Simulation summary

A neutral Si-on-Co antisite in Co2NiSi6 in P-3m1 (36-atom cell, from the pure elements) was studied in PBEsol, where its formation energy equals 3.1 eV.